Computed values

* Zr6NiSn2 (P-62m): r²SCAN density of states at the Fermi level 0.82 per eV per atom
* ZrNi5B2 (#71): r²SCAN density of states at the Fermi level 0.39 per eV per atom
* Ti8GaGe2 (C2/m): r²SCAN density of states at the Fermi level 0.54 per eV per atom
* Sr4Pd (#139): r²SCAN+rVV10 density of states at the Fermi level 0.72 per eV per atom
* La3Co3Ga (Cmcm): r²SCAN density of states at the Fermi level 0.61 per eV per atom
* Sc2HfRu3 (#164): r²SCAN density of states at the Fermi level 0.55 per eV per atom
* PrAu2In4 (#62): r²SCAN density of states at the Fermi level 0.28 per eV per atom
* Ca2AgIn5 (#63): r²SCAN density of states at the Fermi level 0.36 per eV per atom
* CaAg4Zn (#51): r²SCAN density of states at the Fermi level 0.38 per eV per atom
* W2Ni5Ir2 (#2): r²SCAN density of states at the Fermi level 0.80 per eV per atom
* Ba6AuP2N (P21/c): r²SCAN+rVV10 density of states at the Fermi level 0.18 per eV per atom
* Sc5Mg2Ir2Au (P4/mbm): r²SCAN density of states at the Fermi level 0.92 per eV per atom
* Ti2CrIr2CuAl2 (#115): r²SCAN density of states at the Fermi level 0.24 per eV per atom
* CaSnSe2F (#129): r²SCAN+rVV10 density of states at the Fermi level 0.12 per eV per atom
* Sr2Pd3Ge5 (Ibam): r²SCAN density of states at the Fermi level 0.34 per eV per atom
* LaAl (#63): r²SCAN density of states at the Fermi level 0.35 per eV per atom